hybrid DFT (HSE06) predicts that the Si_{i}^{×} defect in Y4SiSbTe2 (P2/m, #10) (32-atom supercell, elemental reference states) (remark: doubtful: it includes the strain energy of another functional's geometry) has a formation energy E_f of 2.27 eV.
hybrid DFT (HSE06) gives the Al_{In} defect in ordered YSc1.5In0.5N3 (P4mm, #99) (1/4 substitution) (remark: doubtful: it includes the strain energy of another functional's geometry) a substitution energy of -2.06 eV.